{"formula": "trigonal Ag2ZrP2", "sg": "P-3m1, trigonal", "xc": "WC", "remark": "without LO-TO splitting", "top optical phonon [cm⁻¹]": 296}
{"formula": "tetragonal Sc3Ni2Zn", "sg": "P4/mmm, tetragonal", "case": "-2.4% biaxial strain in the (100) plane", "xc": "PBEsol", "remark": "without LO-TO splitting", "top optical phonon [cm⁻¹]": 285}
{"formula": "Rb2LiBi", "sg": "Cmcm", "xc": "SG4", "volume [Å³ per atom]": 40.5}
{"formula": "orthorhombic Sn2Ge4SiC", "sg": "Fmm2, orthorhombic", "case": "+0.8% uniaxial strain along [001]", "xc": "HSE06", "energy relative to the unstrained cell [meV/atom]": 0.473, "uniaxial stress, positive in tension [GPa]": 0.851}
{"formula": "monoclinic Ta3Mo", "sg": "P2/m, monoclinic", "xc": "PBEsol", "calculated band gap [eV]": 0.00}
{"formula": "cubic Ba2InAsO6", "sg": "Fm-3m, cubic", "xc": "LAK", "volume [Å³ per atom]": 13.5}
{"formula": "tetragonal Mg2CdZn2Se5", "sg": "I-4m2, tetragonal", "case": "on the lattice of Mg2CdZn2S5", "xc": "HISS", "calculated smallest direct gap [eV]": 3.637}
{"formula": "cubic VTaNbIr", "sg": "F-43m, cubic", "xc": "r²SCAN", "remark": "doubtful", "mean Fermi velocity [10⁵ m/s]": 2.546}
{"formula": "trigonal RuCo2Ag", "sg": "P3m1, trigonal", "xc": "r²SCAN", "lattice constant a [Å]": 2.650, "lattice constant c [Å]": 8.704, "density [g/cm³]": 10.25, "mean distance to the nearest neighbour [Å]": 2.502}
{"formula": "cubic CTe2", "sg": "Pa-3, cubic", "case": "at 6 GPa", "xc": "HSE06+D3(BJ)", "calculated band gap [eV]": 0.27}
{"formula": "cubic LaCu5", "sg": "F-43m, cubic", "xc": "optB86b-vdW", "volume [Å³ per atom]": 15.3}
{"formula": "tetragonal Mg3NbIr4", "sg": "P4/mmm, tetragonal", "xc": "BEEF-vdW", "energy of formation [eV per atom]": -0.52}
{"formula": "NaBiSe2", "sg": "R3m", "xc": "PET-OMAD-S (machine-learned potential)", "bulk modulus [GPa]": 34}
{"formula": "tetragonal AlLa2", "sg": "P4/mmm, tetragonal", "case": "on the lattice of MgLa2", "xc": "r²SCAN", "resistivity times mean free path, ρλ (along c) [10⁻¹⁶ Ω m²]": 31.21}
{"formula": "trigonal Y3Sb2S", "sg": "P-3m1, trigonal", "xc": "PBEsol", "resistivity at 300 K [μΩ cm]": 36.8}
{"formula": "tetragonal Y2AsO2", "sg": "I4/mmm, tetragonal", "xc": "SCAN+rVV10", "volume [Å³ per atom]": 18.0}